{"compound": "monoclinic WMoVSe6", "space_group": "Cm, No. 8", "system": "sheet, 1 layer", "method": "r2SCAN", "ionization energy [eV]": 5.51}
{"compound": "monoclinic CaSn2Se3", "space_group": "C2/m, No. 12", "system": "(010) surface, 19.0 Å film", "method": "HSE06", "ionization energy [eV]": 5.03}
{"compound": "rhombohedral In4GaAs3Sb2", "space_group": "R3m, No. 160", "system": "(11-20) surface, 6.6 Å film", "method": "LDA", "ionization energy [eV]": 4.96}
{"compound": "triclinic In2SiS3", "space_group": "P-1, No. 2", "system": "sheet, 3 layers", "method": "rVV10", "ionization energy [eV]": 4.94}
{"compound": "Ti2SnPtSe8", "space_group": "C2/m", "system": "sheet, 1 layer", "method": "HISS", "ionization energy [eV]": 6.00}
{"compound": "CaCl2-type platinum(IV) oxide", "system": "(110) surface, 6.4 Å film", "method": "TASK", "ionization energy [eV]": 6.79}
{"compound": "KTlCl2", "space_group": "Fm-3m", "system": "(110) surface, 8.0 Å film", "method": "TASK", "ionization energy [eV]": 5.98}
{"compound": "Fe2PVO7", "system": "(010) film, about 8 Å thick ({11-20} on the underlying hexagonal axes)", "method": "PBEsol", "ionization energy [eV]": 5.35}
{"compound": "monoclinic Pb2Ti3O8", "space_group": "C2/m, No. 12", "system": "(110) surface, 5.3 Å film", "method": "r2SCAN", "ionization energy [eV]": 5.84}
{"compound": "rhombohedral MgCdS2", "space_group": "R3m, No. 160", "system": "(11-20) surface, 10.2 Å film", "method": "r2SCAN", "ionization energy [eV]": 6.31}
{"compound": "tin(II) selenide (SnSe)", "system": "sheet", "method": "PBEsol", "ionization energy [eV]": 4.13}
{"compound": "trigonal CsVMo2O8", "space_group": "P-3m1, No. 164", "system": "(10-10) surface, 4.9 Å film", "method": "PBEsol+SOC", "ionization energy [eV]": 5.30}
{"compound": "B4P3As", "space_group": "P3m1", "system": "(11-20) surface, 8.1 Å film", "method": "HSE06", "ionization energy [eV]": 6.03}
{"compound": "KNa4I5", "space_group": "Immm", "system": "(100) surface, 9.2 Å film", "method": "r2SCAN+D3(BJ)-ATM", "ionization energy [eV]": 5.80}
{"compound": "LiAuC2", "space_group": "P-6m2", "system": "(11-20) surface, 5.6 Å film", "method": "HISS+SOC", "ionization energy [eV]": 6.71}
{"compound": "monoclinic Ca2Hf3O8", "space_group": "C2/m, No. 12", "system": "(100) surface, 5.2 Å film", "method": "LDA", "ionization energy [eV]": 4.48}